Simulation summary

TPSS predicts that Ag2Cu3 [R-3m] (+3.38% shear strain between [1-100] and [0001]) has a calculated bandgap energy of 0.00 eV.